[RPBE//rev-vdW-DF2] CHC adsorbed on Ru(0001) precovered with 3.9 N per nm², 1.02 nm² cell (remark: the same calculation in rev-vdW-DF2 missed its lab check on clean surfaces; the layer rearranges into a higher form than its reference, and a lower one may exist; the search may have missed a lower arrangement of the layer): ΔEf [CH4(g)/H2(g) reference] = 3.37 eV, change in E_ads with respect to the pristine surface (positive = less strongly bound) = 0.80 eV
[rev-vdW-DF2] PF adspecies on the Al termination of RuAl(100) (remark: this method missed its lab check; some starts fell apart, so it may be short-lived): E_form (ref. HF(g), PH3(g), H2(g)) = -1.13 eV
[RPBE//rev-vdW-DF2] CH2CCHC(CH2)O adsorbed on the (010) surface of ScSi with mixed Sc/Si termination (lattice parameters c < a < b) (remark: the same calculation in rev-vdW-DF2 missed its lab check): E_form (ref. CH4(g), H2O(g), H2(g)) = 5.82 eV
[r2SCAN meta-GGA] interstitial N2 in amorphous In-Zn-O (In:Zn = 1:3), at a site beside a void where it rests at charge 0 as an N2 molecule, with N bonded to no metal, and N bonded to no metal, Fermi level at the conduction band minimum, against N2 gas (remark: a learned potential made the glass; not checked against measurements; without dispersion; one site in one model): E^f (q = 0) = 1.53 eV
[DD-PBE0] interstitial oxygen in amorphous In2O3, at a site where it rests at charge 0 as a peroxide ion, with O bonded to In at 2.13 Å, and O bonded to In at 2.11 Å, In at 2.17 Å, Fermi level at the conduction band minimum, against ½O2 (remark: a learned potential made the glass; not checked against measurements, and a related check on crystals missed; one site in one model; includes a lasting rearrangement of the glass): E^f (q = -2) = -0.62 eV
[HISS] an interstitial O2 molecule in amorphous In-Ga-Zn oxide (In:Ga:Zn = 3:2:1), at a site beside a void where it rests at charge 0 as a triplet O2 molecule, with O bonded to Zn at 2.36 Å, and O bonded to no metal, Fermi level at the conduction band minimum, against O2 gas (remark: a learned potential made the glass; not checked against measurements, and a related check on crystals missed; without dispersion; one site in one model): E^f (q = 0) = 1.16 eV, E^f (q = -1) = 0.03 eV, E^f (q = -2) = -0.93 eV
[RPBE//rev-vdW-DF2] atomic H adsorbed on Al-terminated θ-CuAl2(001) precovered with 6.8 CH3 per nm², 1.46 nm² cell (remark: the same calculation in rev-vdW-DF2 missed its lab check on clean surfaces; the surface itself rearranges): E_form (ref. H2(g)) = 0.07 eV, change in E_ads with respect to the pristine surface (positive = less strongly bound) = 0.10 eV
[RPBE//rev-vdW-DF2] CHCC adspecies on the Si termination of NiSi2(111) (remark: the same calculation in rev-vdW-DF2 missed its lab check): ΔEf [CH4(g)/H2(g) reference] = 6.17 eV
[rev-vdW-DF2] Mo(CH3NCH2)(N(CH3)2)3 adsorbed on Mo(110) (remark: this method missed its lab check): formation energy taking Mo(s), CH4(g), NH3(g) and H2(g) as the reference states = 4.69 eV
[HSE06 hybrid DFT] near-interface N vacancy in Si4O5N2/Si(001), 3.4 Å into the amorphous Si4O5N2 from interface 1, at a site bonded to 3 Si, Fermi level at the VBM of Si, against N2 molecules (remark: one site in one model; the defect moves or rebonds away from this site; includes a wider rearrangement of the stack; not checked against measurements): defect formation energy E_f for q = +1 = 2.44 eV
[r2SCAN+rVV10//rev-vdW-DF2] CCHCHCHCO adsorbed on Rh(211) (remark: the same calculation in rev-vdW-DF2 missed its lab check; the slab's lower magnetic state isn't used): E_form (ref. CH4(g), H2O(g), H2(g)) = 4.85 eV
[r2SCAN meta-GGA] substitutional Cl on the O site in amorphous Ga-Zn-O (Ga:Zn = 1:1), at an O site originally bonded to Ga at 1.92 Å, Ga at 1.96 Å, Zn at 2.00 Å, Zn at 2.21 Å, Fermi level at the conduction band minimum, against ½Cl2 and ½O2 (remark: a learned potential made the glass; not checked against measurements; one site in one model): E^f (q = +1) = 1.52 eV
[r2SCAN+rVV10//rev-vdW-DF2] Ir(CH2CHCCH2) adsorbed on Ir(211) (remark: the same calculation in rev-vdW-DF2 missed its lab check): ΔEf (vs. Ir(s), CH4(g), H2(g)) = 3.02 eV
[HSE06 hybrid DFT] substitutional N on the O site in amorphous Ga-Zn-O (Ga:Zn = 5:1), at an O site originally bonded to Ga at 1.86 Å, Ga at 1.89 Å, Ga at 1.98 Å, Fermi level at the conduction band minimum, against ½N2 and ½O2 (remark: a learned potential made the glass; not checked against measurements, and a related check on crystals missed; one site in one model; may include the glass's own relaxation): E^f (q = +1) = 6.37 eV, E^f (q = -1) = 2.83 eV
[RPBE//rev-vdW-DF2] Cp adsorbed on Si-terminated TiSi(210) (axes b < c < a) (remark: the same calculation in rev-vdW-DF2 missed its lab check): ΔEf [CH4(g)/H2(g) reference] = 6.10 eV
[RPBE//rev-vdW-DF2] cyclo[CCHCHCHCH] adsorbed on Si-terminated MnP-type RhSi(011) (axes b < a < c) (remark: the same calculation in rev-vdW-DF2 missed its lab check): ΔEf [CH4(g)/H2(g) reference] = 7.06 eV
[HISS] interstitial H near the interface of Si3N4 on Si(001), 1.5 Å into the amorphous Si3N4 from interface 1, bonded to 1 N at charge +1, bonded to 1 Si at charge -1, Fermi level at the VBM of Si, against H2 molecules (remark: one site in one model; not checked against measurements): defect formation energy E_f for q = +1 = -0.59 eV, defect formation energy E_f for q = -1 = 1.69 eV
[HISS] oxygen interstitial (O_i) in low-density amorphous InGaZnO4, density 4.75 g/cc, at a site where it rests at charge 0 as a peroxide ion, with O bonded to Zn at 1.96 Å, Ga at 2.13 Å, and O bonded to Zn at 2.02 Å, In at 2.16 Å, Fermi level at the conduction band minimum, against ½O2 (remark: a learned potential made the glass; not checked against measurements, and a related check on crystals missed; one site in one model): E^f (q = 0) = 0.84 eV, E^f (q = -2) = -1.67 eV
[r2SCAN+rVV10//rev-vdW-DF2] SiBr2I adsorbed on Si-terminated C49-TiSi2(021) (axes a < c < b) (remark: the same calculation in rev-vdW-DF2 missed its lab check; the surface itself rearranges; a bond is so stretched that an adsorbate may be little more than its pieces; some starts fell apart, so it may be short-lived): formation energy referenced to gas-phase HBr, SiH4, HI and H2 = -3.47 eV
[HISS] oxygen vacancy (V_O) close to the interface between amorphous Al2O3 and amorphous InGaZn4O7, 2.2 Å into the amorphous InGaZn4O7 from interface 1, at a site bonded to 4 Zn, Fermi level at the VBM of amorphous InGaZn4O7, against O2 molecules (remark: one site in one model; a lower structure may be missing; not checked against measurements): defect formation energy E_f for q = +2 = -0.67 eV
[r2SCAN meta-GGA] interstitial O in amorphous In-Ga-Zn oxide (In:Ga:Zn = 1:4:1), at a site where it rests at charge 0 as a peroxide ion, with O bonded to Ga at 2.06 Å, In at 2.26 Å, Zn at 2.29 Å, and O bonded to Ga at 1.97 Å, In at 2.17 Å, Fermi level at the conduction band minimum, against ½O2 (remark: a learned potential made the glass; not checked against measurements, and a related check on crystals missed; one site in one model): E^f (q = 0) = 0.87 eV, E^f (q = -2) = -0.93 eV
[optB88-vdW//rev-vdW-DF2] CHCHCHCCH on a NiSi(010) surface terminated by both Ni and Si atoms (indexed with b < a < c) (remark: the same calculation in rev-vdW-DF2 missed its lab check): ΔEf [CH4(g)/H2(g) reference] = 5.11 eV
[HSE06 (relaxed in HSE06)] substitutional fluorine impurity (F_O) in amorphous In-Ga-Zn-O of composition In:Ga:Zn = 5:1:3, at an O site originally bonded to Zn at 1.91 Å, Zn at 1.98 Å, In at 2.16 Å, In at 2.23 Å, Fermi level at the conduction band minimum, against ½F2 and ½O2 (remark: a learned potential made the glass; not checked against measurements; one site in one model): E^f (q = +1) = -0.57 eV, E^f (q = -1) = 2.52 eV
[r2SCAN+rVV10//rev-vdW-DF2] AlH(CH3)2I adspecies on the Al termination of Al3Ta(110) (remark: the same calculation in rev-vdW-DF2 missed its lab check): formation energy taking Al(s), CH4(g), HI(g) and H2(g) as the reference states = -1.30 eV